Calculated properties

We ran r2SCAN on interstitial B in Y3Zn7Ga4 in C2/m (remark: with the framework broken) and found that its binding energy of a single interstitial B atom is -1.28 eV.
We ran r2SCAN+rVV10 on Ti2Pb3O7 in Cmc21, No. 36 and found that its volume is 13.6 Å3/atom.
When zinc telluride (ZnTe) is calculated with DD-r2SCANH with spin-orbit coupling, the computed E_gap is 2.29 eV. In experiments on it, the band gap is 2.25 eV (zinc blende).
We ran r2SCAN on a (2 0 1)-oriented surface of Ti16C5N3 in Cm, No. 8 and found that its E_surf is 2.23 J/m^2.
When Ga2Cu2TeSe3 in C2, No. 5 is calculated with r2SCAN, the computed E_gap is 0.55 eV.
We ran r2SCAN on Cu3MnI6O18 in P-1, No. 2 and found that its formation energy from the elements is -0.45 eV/atom.
We ran r2SCAN on Ag16Hg7Ge8NbS32 in P1 and found that its computed E_gap is 0.05 eV.
We ran HSE06 on SmKTe2 in R-3m, No. 166 (remark: 4f levels left out) and found that its computed minimum direct energy gap is 2.84 eV and its computed band gap in the presence of spin-orbit coupling is 1.64 eV.
We ran r2SCAN on a (1 1 0)-oriented surface of Heusler MnCo2Si and found that its r²SCAN adsorption energy of H2O is -0.49 eV, its r²SCAN adsorption energy of NH3 is -0.79 eV and its H2O adsorption energy minus NH3 adsorption energy with the r2SCAN meta-GGA functional is 0.30 eV.
We ran r2SCAN+rVV10 on Y5AsSe4 in Immm, No. 71 and found that its shear elastic modulus is 43 GPa and its E is 112 GPa.
When HfP2O7 in P21/c is calculated with HSE06, the computed E_gap is 7.12 eV.
When Ir31W in Pm-3m, No. 221 is calculated with r2SCAN, the net magnetic moment μ is 0.00 μ_B/atom.